Q: What does r²SCAN give for NiIn2 in Fm-3m (remark: metallic, and in good metals electrons carry most of the heat)?
A: The carrier thermal conductivity at 300 K according to the Wiedemann–Franz law is 150 W/(m K), the bulk-to-shear modulus ratio is 2.27, the longitudinal wave speed c_L is 4.23 km/s, the speed of sound (transverse waves) is 2.23 km/s, the v_m is 2.49 km/s, the characteristic Debye temperature Θ is 276 K and the κ_L,min is 0.67 W/(m K).

Task: estimate the r²SCAN result for AcNiZn in P-6m2.
Answer: ω_p 4.89 eV, √⟨v_F²⟩ 6.00 ×10⁵ m/s, resistivity–mean free path product (ρλ) 12.7 ×10⁻¹⁶ Ω m², lowest plasma frequency ω_p 4.08 eV, largest intraband plasma frequency 5.24 eV and resistivity–mean free path product along the best axis 11.3 ×10⁻¹⁶ Ω m²